Computed values

LaHBrI in R3m
functional: rVV10
bulk modulus: 27 GPa

CaK$_{2}$H$_{3}$F in Immm
functional: PBEsol
bulk modulus: 25 GPa

Ca3SnSe4 in Pm-3m
functional: PET-OMAD-S (machine-learned potential)
bulk modulus: 52 GPa

Mn4Al4Si3Ge in I4mm
functional: SevenNet-l3i5 (machine-learned potential)
bulk modulus: 140 GPa

Hf2PdCu2 in I4/mmm
functional: SevenNet-l3i5 (machine-learned potential)
bulk modulus: 155 GPa

Au$_{3}$Ag$_{3}$Pt$_{2}$ in Fmmm
functional: EAM (force field)
bulk modulus: 161 GPa

In$_{3}$AgP$_{2}$Se$_{2}$ in P$\bar{4}$m2
functional: LDA
bulk modulus: 64 GPa

MgBaOS in P6$_{3}$mc
functional: PBEsol+U
bulk modulus: 58 GPa

TiKF$_{5}$ in Immm
functional: BLYP+U
bulk modulus: 27 GPa

NbCoO$_{3}$ in R$\bar{3}$
functional: PET-OMat-S (machine-learned potential)
remark: not the ground state
bulk modulus: 136 GPa

GaNb in Cmcm
functional: PBEsol
bulk modulus: 171 GPa

AlCu$_{2}$Ni in P4/mmm
functional: PBEsol
bulk modulus: 168 GPa

Cu$_{4}$ScY$_{3}$Si$_{4}$ in C2/m
functional: PET-OMat-S (machine-learned potential)
bulk modulus: 94 GPa

SrMn2NAs in Cmcm
functional: r2SCAN
bulk modulus: 71 GPa

AgIr$_{2}$Ru in P3m1
functional: HSE06
bulk modulus: 254 GPa

B$_{2}$NP in I$\bar{4}$2d
functional: GFN1-xTB (tight binding)
bulk modulus: 243 GPa